r2SCAN+rVV10 predicts that a (100)-oriented Co2Ge2Lu surface (I4/mmm) (slab thickness = 5.8 Å) has a specific surface energy of 2.31 J/m2.
r²SCAN gives the (001) surface of MoSi2 (Pnma) (8.4 Å film) a specific surface energy of 2.76 J/m2.
SG4 predicts that the (10-10) surface of Ti6GeSi2 (P-62m) (5.9 Å film) (remark: doubtful: it includes the strain energy of another functional's geometry) has a specific surface energy of 2.67 J/m2.
HSE06 predicts that a (100)-oriented Hf2MoSi2Ta surface (Pmn21) (slab thickness = 3.5 Å) (remark: doubtful: it includes the strain energy of another functional's geometry) has a specific surface energy of 2.69 J/m2.
PBEsol predicts that a (10-11)-oriented Be2MgN2 surface (P-3m1) (slab thickness = 6.8 Å) has a specific surface energy of 1.24 J/m2.
HSE12 predicts that a (100)-oriented Nb2Te3 surface (C2/m) (slab thickness = 6.2 Å) (remark: doubtful: it includes the strain energy of another functional's geometry) has a specific surface energy of 0.02 J/m2.
r²SCAN gives a (110)-oriented inverse Heusler FeGaMn2 surface (F-43m) (slab thickness = 4.0 Å) (remark: doubtful: it includes the strain energy of another functional's geometry) a specific surface energy of 1.46 J/m2.
EAM (force field) predicts that the (110) facet of tetrataenite (FeNi) (slab thickness = 7.0 Å) has a specific surface energy of 1.70 J/m2.
HSE06 gives a (010)-oriented Ca3Co4Ga2 surface (C2/m) (slab thickness = 6.1 Å) (remark: doubtful: it includes the strain energy of another functional's geometry) a specific surface energy of 0.98 J/m2.
HSE06 gives a (100)-oriented Cd4SSe2Te surface (I-42m) (slab thickness = 6.1 Å) a specific surface energy of 0.35 J/m2.
MS-PBEl predicts that a (110)-oriented Pb4SSe4Sn surface (C2/m) (slab thickness = 8.1 Å) (remark: doubtful: it includes the strain energy of another functional's geometry) has a specific surface energy of 0.27 J/m2.
PET-OMat-S (machine-learned potential) predicts that a (10-10)-oriented Al4Co2NiRh surface (R-3m) (slab thickness = 5.9 Å) has a specific surface energy of 2.15 J/m2.
r2SCAN+rVV10 predicts that the (100) surface of Hf4Fe (I4/m) (11.5 Å film) (remark: doubtful: it includes the strain energy of another functional's geometry) has a specific surface energy of 2.38 J/m2.
r2SCAN+rVV10 gives a (100)-oriented La2Ni2Sn surface (P4/mbm) (slab thickness = 7.5 Å) a specific surface energy of 1.32 J/m2.
MEAM (force field) gives a (110)-oriented Co5Pd surface (P4/mmm) (slab thickness = 3.6 Å) a specific surface energy of 2.02 J/m2.
LDA gives a (100)-oriented Ge2HfNi2 surface (P4/nmm) (slab thickness = 5.6 Å) (remark: doubtful: it includes the strain energy of another functional's geometry) a specific surface energy of 1.92 J/m2.